First-principles data

Hg₂CdMgS₄ (space group I-42m) | HISS | average electron effective mass: 0.18 m0
InAlGa₂As₃Sb (space group Cm) | DFT (LDA) (remark: doubtful: the gap is so narrow that the bands may be inverted) | average electron effective mass: 0.02 m0
MgZn4O5 (space group I-4m2) | hybrid DFT (HSE06) | average electron effective mass: 0.27 m0
Pb₅CdSe₆ (space group C2/m) | DFT (r2SCAN) (remark: doubtful) | average electron effective mass: 0.20 m0
AlLaBr₆ (space group Fm-3m) | EV93 | average electron effective mass: 0.77 m0
BaSrLuAsO6 (space group F-43m) | mBEEF | average electron effective mass: 0.39 m0
PdCaP₂O₆ (space group R3) | DFT (PBEsol) | average electron effective mass: 0.66 m0
CaBa₃Se₄ (space group P4/mmm) | DFT (r2SCAN) | average electron effective mass: 0.44 m0
NbAlO₄ (space group I-4m2), input structure in space group I-4m2 | SCAN+rVV10 (remark: doubtful) | average electron effective mass: 0.57 m0
Mg₄PAsI₂ (space group P2/m) | N12 (remark: doubtful) | average electron effective mass: 0.26 m0
LiNaS₂ (space group P-6m2) | HISS | average electron effective mass: 0.31 m0
CuCNSe (space group P6₃mc) | DFT (PBEsol) | average electron effective mass: 0.47 m0
Ba2Al2Se5 (space group P-3m1) | vdW-DF3-opt1 (remark: doubtful) | average electron effective mass: 0.25 m0
Cs₄Si₂As₃P (space group Cm) | DFT (r2SCAN) | average electron effective mass: 0.60 m0
ScCN₂F (space group Cmcm) | DFT (r2SCAN) | average electron effective mass: 0.59 m0
Ga₄InAgTe₄Se₄ (space group P-42m) | DFT (r2SCAN) | average electron effective mass: 0.13 m0